Computed values

With HSE06+rVV10 on r²SCAN+rVV10 geometries, we obtain for lone manganese atom on a free-standing one-layer InSe membrane with one missing Se atom in the top face (remark: not checked against measurements; a trap on the path costs more to leave; from below, a trap on the path costs more to leave; assumes that the spin changes freely; leaving the opening costs more) an energy barrier for penetration through the sheet from above, measured from the landing site of 0.48 eV and a ΔE‡ for upward passage through the sheet, relative to the landing site on the lower face of 0.11 eV. Calculations on one Br atom on free-standing monolayer h-BN with a single B vacancy whose 3 rim atoms are replaced by O with r²SCAN+rVV10 (remark: r2SCAN+rVV10 missed the one such barrier measured; bonds of the sheet break open; the atom probably desorbs more easily than it passes) yield an energy barrier from its landing spot through the sheet to the opposite side of 4.88 eV. With rev-vdW-DF2, we obtain for Cs single atom on a free-standing 1H-TaS2 monolayer with a single O-for-S substitution in the top S layer (remark: not checked against measurements) an energy barrier for penetration through the sheet from above, measured from the landing site of 8.82 eV and a ΔE‡ for upward passage through the sheet, relative to the landing site on the lower face of 8.54 eV. With r²SCAN+rVV10, we obtain for a defect-free freestanding 1H-MoS2 monolayer with one H atom on it (remark: r2SCAN+rVV10 missed the one such barrier measured; the atom probably desorbs more easily than it passes) an energy barrier from its landing spot through the sheet to the opposite side of 0.98 eV. With r²SCAN+rVV10, we obtain for a single carbon atom on a pristine suspended graphene membrane (remark: r2SCAN+rVV10 missed the one such barrier measured; bonds of the sheet break open; the atom probably desorbs more easily than it passes; changing places with one of the sheet's atoms may be far easier; changing places with one of the sheet's atoms is probably far easier) an energy barrier from its landing spot through the sheet to the opposite side of 2.76 eV. Calculations on Bi single atom on a free-standing 1H-MoSe2 monolayer with a single O-for-Se substitution in the top Se layer with r²SCAN+rVV10 (remark: not checked against measurements; assumes that the spin changes freely) yield an energy barrier for penetration through the sheet from above, measured from the landing site of 5.38 eV and a ΔE‡ for upward passage through the sheet, relative to the landing site on the lower face of 5.19 eV. Calculations on a defect-free freestanding 1H-WS2 monolayer with one B atom on it with r²SCAN+rVV10 (remark: r2SCAN+rVV10 missed the one such barrier measured; bonds of the sheet break open; only between two bound sites, not for getting free) yield an energy barrier from its landing spot through the sheet to the opposite side of 0.49 eV. With rev-vdW-DF2 on r²SCAN+rVV10 geometries, we obtain for single Nb atom on free-standing monolayer 1H-MoSe2 with a V_MoSe3 vacancy complex (one Mo and three neighbouring Se, cut from the upper face) (remark: not checked against measurements; leaving the opening costs more) an energy barrier for penetration through the sheet from above, measured from the landing site of 0.06 eV and a ΔE‡ for upward passage through the sheet, relative to the landing site on the lower face of 0.29 eV. Calculations on a defect-free freestanding 1H-WSe2 monolayer with one P atom on it with r²SCAN+rVV10 (remark: r2SCAN+rVV10 missed the one such barrier measured; bonds of the sheet break open; a trap on the path costs more to leave; the atom probably desorbs more easily than it passes) yield an energy barrier from its landing spot through the sheet to the opposite side of 2.04 eV. Calculations on one Cl atom on suspended h-BN monolayer with a four-atom hole around a removed N and its three neighbours, 6 rim dangling bonds each capped by one H with rev-vdW-DF2 on r²SCAN+rVV10 geometries (remark: r2SCAN+rVV10 missed the one such barrier measured; the atom probably desorbs more easily than it passes; partly strain, at r2SCAN+rVV10's lattice constant) yield an energy barrier from its landing spot through the sheet to the opposite side of 1.16 eV. With r²SCAN+rVV10, we obtain for V single atom on a free-standing 1H-WS2 monolayer with a single O-for-S substitution in the top S layer (remark: not checked against measurements; assumes that the spin changes freely) an energy barrier for penetration through the sheet from above, measured from the landing site of 3.47 eV and a ΔE‡ for upward passage through the sheet, relative to the landing site on the lower face of 3.30 eV. Calculations on single In atom on suspended monolayer h-BN with a B monovacancy, 4% biaxial tension applied with RPBE on r²SCAN+rVV10 geometries (remark: not checked against measurements; leaving the opening costs more) yield a trans-sheet penetration energy barrier measured from the as-landed position of 0.48 eV. With RPBE-D3(0) on r²SCAN+rVV10 geometries, we obtain for a single H atom on free-standing monolayer 1H-WSe2 with two Se vacancies, one per face, as close together as possible (remark: r2SCAN+rVV10 missed the one such barrier measured; only between two bound sites, not for getting free; partly strain, at r2SCAN+rVV10's lattice constant) an energy barrier from its landing spot through the sheet to the opposite side of 0.55 eV. Calculations on V/1H-WSe2 free-standing monolayer with a four-Se vacancy cluster made of two adjacent empty columns (one V atom) with HSE06+rVV10 on r²SCAN+rVV10 geometries (remark: not checked against measurements; leaving the opening costs more) yield a trans-sheet penetration energy barrier measured from the as-landed position of 1.19 eV. Calculations on a single sulfur atom on an unsupported h-BN monolayer missing one boron atom with rev-vdW-DF2 on r²SCAN+rVV10 geometries (remark: r2SCAN+rVV10 missed the one such barrier measured; only between two bound sites, not for getting free; leaving the opening costs more; partly strain, at r2SCAN+rVV10's lattice constant) yield an energy barrier from its landing spot through the sheet to the opposite side of 2.62 eV. Calculations on isolated Ti atom on a suspended pristine 1T-PtS2 monolayer with rev-vdW-DF2 on r²SCAN+rVV10 geometries (remark: not checked against measurements; may not be converged; a trap on the path costs more to leave) yield a trans-sheet penetration energy barrier measured from the as-landed position of 0.33 eV. Calculations on one selenium atom on free-standing monolayer hexagonal BN with a four-atom pore made by removing one N and its three neighbours with HSE06-D3(BJ) on r²SCAN+rVV10 geometries (remark: r2SCAN+rVV10 missed the one such barrier measured; bonds of the sheet break open; the top is no saddle, but the path's highest minimum; only between two bound sites, not for getting free; leaving the opening costs more; partly strain, at r2SCAN+rVV10's lattice constant) yield an energy barrier from its landing spot through the sheet to the opposite side of 0.00 eV. Calculations on one Cs atom on free-standing monolayer 1H-MoS2 with a 21.8° tilt boundary of pentagons and heptagons, with S-S bonds with r²SCAN+rVV10 (remark: not checked against measurements) yield a trans-sheet penetration energy barrier measured from the as-landed position of 10.14 eV. Calculations on one Cl atom interacting with a free-standing 1H-WS2 monolayer containing one V_S on its top face with RPBE-D3(0) on r²SCAN+rVV10 geometries (remark: r2SCAN+rVV10 missed the one such barrier measured; bonds of the sheet break open; the atom probably desorbs more easily than it passes; partly strain, at r2SCAN+rVV10's lattice constant) yield a penetration barrier from the landing site, approaching from above of 7.61 eV and a ΔE‡ for passage from below, landing-site reference of 6.04 eV. Calculations on 1T-TiS2 monolayer, free-standing, with one top-side S point vacancy and one Sc atom with rev-vdW-DF2 on r²SCAN+rVV10 geometries (remark: not checked against measurements; a trap on the path costs more to leave) yield an energy barrier for penetration through the sheet from above, measured from the landing site of 1.41 eV and a ΔE‡ for upward passage through the sheet, relative to the landing site on the lower face of 1.74 eV. With HSE06+rVV10 on r²SCAN+rVV10 geometries, we obtain for lone rhenium atom on a free-standing one-layer InSe membrane with one missing Se atom in the top face (remark: not checked against measurements; a trap on the path costs more to leave; from below, a trap on the path costs more to leave; assumes that the spin changes freely; leaving the opening costs more) an energy barrier for penetration through the sheet from above, measured from the landing site of 1.31 eV and a ΔE‡ for upward passage through the sheet, relative to the landing site on the lower face of 0.77 eV. Calculations on one Cs atom on free-standing monolayer 1T-HfSe2 with two Se vacancies, one in each face and as close as they can be with rev-vdW-DF2 on r²SCAN+rVV10 geometries (remark: not checked against measurements; the empty opening is metastable) yield a trans-sheet penetration energy barrier measured from the as-landed position of 2.78 eV. With rev-vdW-DF2 on r²SCAN+rVV10 geometries, we obtain for one Cs atom on free-standing monolayer 1H-MoTe2 with two Te vacancies, one in each face and as close as they can be (remark: not checked against measurements) a trans-sheet penetration energy barrier measured from the as-landed position of 2.63 eV. With RPBE on r²SCAN+rVV10 geometries, we obtain for single Ta atom on suspended pristine single-layer h-BN, 6% biaxial tension applied (remark: not checked against measurements; assumes that the spin changes freely) a trans-sheet penetration energy barrier measured from the as-landed position of 2.35 eV. Calculations on Sn single atom on a free-standing 1H-MoSe2 monolayer with a single O-for-Se substitution in the top Se layer with r²SCAN+rVV10 (remark: not checked against measurements; assumes that the spin changes freely) yield an energy barrier for penetration through the sheet from above, measured from the landing site of 4.37 eV and a ΔE‡ for upward passage through the sheet, relative to the landing site on the lower face of 3.99 eV. Calculations on Cs single atom on a free-standing 1H-MoSe2 monolayer with a single O-for-Se substitution in the top Se layer with r²SCAN+rVV10 (remark: not checked against measurements) yield an energy barrier for penetration through the sheet from above, measured from the landing site of 10.26 eV and a ΔE‡ for upward passage through the sheet, relative to the landing site on the lower face of 9.63 eV. Calculations on Cr adatom on free-standing single-layer 1H-MoS2 under 2% biaxial tensile strain, with one S vacancy in the top face and one in the bottom face as close as possible with rev-vdW-DF2 on r²SCAN+rVV10 geometries (remark: not checked against measurements; the top is a crossing of two electronic states; assumes that the spin changes freely) yield a trans-sheet penetration energy barrier measured from the as-landed position of 1.48 eV. Calculations on Sr adatom on a free-standing 1H-NbS2 monolayer with a V_S2 column vacancy (top and bottom S of the same column missing) with RPBE on rev-vdW-DF2 geometries (remark: not checked against measurements; a trap on the path costs more to leave) yield a trans-sheet penetration energy barrier measured from the as-landed position of 3.53 eV. Calculations on a single Li adatom on suspended single-layer 1H-MoS2 containing one S vacancy in its upper face, at 6% biaxial tension with RPBE on r²SCAN+rVV10 geometries (remark: not checked against measurements) yield an energy barrier for penetration through the sheet from above, measured from the landing site of 2.37 eV and a ΔE‡ for upward passage through the sheet, relative to the landing site on the lower face of 2.48 eV. With r²SCAN+rVV10, we obtain for a single silicon atom on a pristine suspended graphene membrane (remark: r2SCAN+rVV10 missed the one such barrier measured; bonds of the sheet break open; the atom probably desorbs more easily than it passes; assumes that the spin changes freely) an energy barrier from its landing spot through the sheet to the opposite side of 6.59 eV. With r²SCAN+rVV10, we obtain for single Sr atom on freestanding 1T-PtSe2 monolayer with two Se vacancies at nearest sites on opposite faces (remark: not checked against measurements; leaving the opening costs more) a trans-sheet penetration energy barrier measured from the as-landed position of 1.61 eV.